With r2SCAN, we obtain for an O atom (bonded to 4 In; 3.50 Å from the defect) at interstitial H (charge +1; as a hydroxyl; nearest metals Ga at 2.4 Å, In at 2.6 Å, Zn at 3.2 Å, Zn at 3.4 Å and Ga at 3.8 Å) in low-density amorphous InGaZnO4 (5.24 g/cm³) (remark: such values missed their lab check; a learned potential made the glass; the structure isn't a minimum in HSE06) a quadrupole coupling C_Q of ¹⁷O of 1.37 MHz and a field-gradient asymmetry η of 0.51.